First-principles data

Within PBEsol (partly with r2SCAN force constants) + T-matrix and Boltzmann transport, C replacing P (C_P) in indium phosphide (defect charge -1, concentration 1e20 cm⁻³, carrier-phonon scattering not included) (remark: the same calculation in r2SCAN missed its lab check on dopants that give free carriers; the defect's scattering is probably a little low) is found to have a lattice thermal conductivity (T = 300 K, boundary mean free path Λb = 20 nm) of 3.78 W/m-K, a lattice thermal conductivity (T = 300 K, boundary mean free path Λb = 100 nm) of 8.79 W/m-K and a lattice thermal conductivity (T = 300 K, boundary mean free path Λb = 1000 nm) of 19.8 W/m-K. Within r2SCAN-D4//ωB97X-D3(BJ), the gas-phase reaction CoCp2 + Si(NH2)4 → Co(NHSi(NH2)3)Cp + CpH (second reactant: a molecular model of an amino group; surface modeled: silicon nitride) (remark: not checked against measurements; the saddle lies below the separated products; another of the model's groups binds in the highest saddle, which may lie too low) is found to have a Δ‡H at 298 K (quartet path, vs. separated reactants) of 115.3 kJ mol⁻¹. the gas-phase dissociative ionization e⁻ + La(SMe)3 → La(SMe)2⁺ + SMe + 2 e⁻ was studied in PBE0-D3(BJ)//ωB97X-D3(BJ) (remark: not checked against measurements), where its reaction threshold energy from thermochemistry at 0 K equals 9.02 eV. polar orthorhombic (Pca21) ZrO2 with La on 6.25% of the cation sites and Nb on 6.25% of the cation sites (stress-free, one quasi-random Zr28La2Nb2O64 cell) was studied in r2SCAN+rVV10, where its mean Bader net atomic charge on lanthanum equals 2.15 e, its mean Bader net atomic charge on zirconium equals 2.69 e, its mean Bader net atomic charge on niobium equals 2.87 e and its mean Bader net atomic charge on oxygen equals -1.33 e. the reaction producing AlCl(OH)₂(H₂O) plus Al(OH)₃(H₂O) from Al(OH)₂(OAl(OH)₂(H₂O))(H₂O) and HCl in aqueous medium (1 M in pure H2O, no dissociation, no explicit solvent waters) was studied in LC-ωPBE-D3(BJ)/SMD//B3LYP-D4 (remark: checked against only a few measurements), where its ΔG at 25 °C equals 1.3 kJ mol⁻¹. the second transition state in the aqueous cleavage of the Si-N bond of Si(CH3)3-NHSiH3 (a cluster model of SiCN) by HF (3 further explicit waters, etchant at 1 mol/L, associative path; at this point: Si-N breaks) was studied in B3LYP-D4/C-PCM, where its Si–N(leaving group) distance equals 2.411 Å and its imag. freq. (abs. value) equals 48 1/cm. Within HISS + transition-state theory with a kT/h prefactor, O vacancy in the vicinity of the a-In₃GaZn₂O₈/a-HfO₂ interface (2.9 Å into the amorphous In3GaZn2O8 from interface 1, total charge +2, reaction: H in the O vacancy + H on a nearby anion → the vacancy + H2) (remark: one path at one site in one model; not checked against measurements) is found to have a log10 kf (kf in s⁻¹, ZPE-corrected) at 125 °C of 3.0, a log10 kf (kf in s⁻¹, ZPE-corrected) at 400 °C of 7.3, a zero-point-corrected log10 of the reverse reaction rate in s⁻¹ at 125 °C of 6.7 and a zero-point-corrected log10 of the reverse reaction rate in s⁻¹ at 400 °C of 9.5. an isolated neutral N–Sc atom pair (lowest state found, positive when the dipole vector (− to +) points toward Sc) was studied in scalar-relativistic r2SCAN (remark: the basis may hold a barely bound electron too tightly), where its dipole moment at a separation of 0.5 Å equals -1.04 D.